Crystal; Space group; Case; Method; Result
InPd5Sn; R3m; -; PBEsol; mean density of states in a window of roughly ±0.2 eV centred on EF 0.521 states/eV per atom
AuCu2In; F-43m; at 16 GPa; r2SCAN+D3(BJ); "mean density of states in a window of roughly ±0.2 eV centred on EF 0.234 states/eV per atom; mean magnitude of the group velocity on the Fermi surface 13.94 10⁵ m/s"
FeHfO6Sr2; Fm-3m; +1.6% biaxial strain in the (001) plane; LDA; "mean density of states in a window of roughly ±0.2 eV centred on EF 0.402 states/eV per atom; spin polarization P close to the Fermi level -98.99 %; maximum local spin moment 1.588 μB"
Ca2SnPBr3; P4/mmm; +1.5% uniaxial strain along [100]; r2SCAN+rVV10; "mean density of states in a window of roughly ±0.2 eV centred on EF 0.096 states/eV per atom; ΔE vs. the undeformed cell 1.787 meV per atom; uniaxial normal stress (compression negative) 1.288 GPa"
ordered Hf0.25Zr0.25Ti0.5N; Cmmm; +3% biaxial strain in the (001) plane; PW91; "mean density of states in a window of roughly ±0.2 eV centred on EF 0.477 states/eV per atom; ΔE vs. the undeformed cell 30.15 meV per atom; mean in-plane normal stress in the tension-positive convention 14.28 GPa"
ordered W0.5Mo0.5Ru3; P-6m2; +2% biaxial strain in the (0001) plane; PBE; mean density of states in a window of roughly ±0.2 eV centred on EF 1.035 states/eV per atom
As2Ga4NP; Pmm2; -; PBE+D3(BJ); mean density of states in a window of roughly ±0.2 eV centred on EF 0.193 states/eV per atom
AgCa; Cmcm; +0.5% biaxial strain in the (001) plane; PBE; "mean density of states in a window of roughly ±0.2 eV centred on EF 0.596 states/eV per atom; mean magnitude of the group velocity on the Fermi surface 5.548 10⁵ m/s; ΔE vs. the undeformed cell 0.130 meV per atom; mean in-plane normal stress in the tension-positive convention 0.256 GPa"